* supported Au_4 cluster on bare TiN(111), Ti-terminated, lowest form found, unreacted with the surface: r2SCAN+rVV10 (remark: this method missed its lab check; the slab's magnetism may be an artefact) cluster binding energy per atom vs. separated adatoms on the surface (positive = bound) 0.11 eV, formation energy per atom with respect to bulk metal -0.83 eV, per-atom atomization energy of the supported cluster, to free atoms and the bare surface 4.65 eV, fragmentation energy into adsorbed clusters of 2 and 2 atoms 0.22 eV
* a 5-atom Ag cluster on bare Si(100), with buckled dimers (p(2×2)), lowest form found, unreacted with the surface: r2SCAN+rVV10 (remark: this method missed its lab check; may include a change of the surface itself) cluster binding energy per atom vs. separated adatoms on the surface (positive = bound) 0.18 eV, reaction energy for cluster(N) → cluster(N−1) + isolated adatom, all adsorbed 0.43 eV
* Mo_6 cluster on α-cristobalite SiO2(101) functionalized with Cl at 4.9 per nm², lowest form found, unreacted with the surface: GGA-PBEsol (remark: the same calculation in r2SCAN+rVV10 missed its lab check; rests on an intact structure that is metastable against reacting with the surface) cluster binding energy per atom vs. separated adatoms on the surface (positive = bound) 3.90 eV, reaction energy for cluster(N) → cluster(N−1) + isolated adatom, all adsorbed 5.48 eV, formation energy per atom with respect to bulk metal 3.12 eV, per-atom atomization energy of the supported cluster, to free atoms and the bare surface 4.00 eV, fragmentation energy into adsorbed clusters of 4 and 2 atoms 4.84 eV, fragmentation energy into adsorbed clusters of 3 and 3 atoms 7.62 eV
* 6-atom Mo cluster on θ-TaN(0001) terminated by one monolayer of NH in the next N positions, lowest form found, unreacted with the surface: r2SCAN+rVV10 (remark: this method missed its lab check; a larger cell may hold a lower, longer shape; rests on an intact structure that is metastable against reacting with the surface; the program warned about an electronic state; the slab's magnetism may be an artefact; an idealized termination) cluster binding energy per atom vs. separated adatoms on the surface (positive = bound) 0.77 eV, formation energy per atom with respect to bulk metal 2.46 eV, per-atom atomization energy of the supported cluster, to free atoms and the bare surface 3.53 eV, fragmentation energy into adsorbed clusters of 4 and 2 atoms 1.81 eV, fragmentation energy into adsorbed clusters of 3 and 3 atoms 1.44 eV